yttrium pentaphosphide in P2_1/m, No. 11, uniaxial strain ∥ [010]: +0.8%
functional: HSE06
calculated smallest direct gap: 1.348 eV
elastic strain energy: 0.658 meV/atom
uniaxial stress (tension positive): 1.304 GPa

LaRh2B2C in I4/mmm, No. 139
functional: r²SCAN
average volume per atom: 13.0 A^3/atom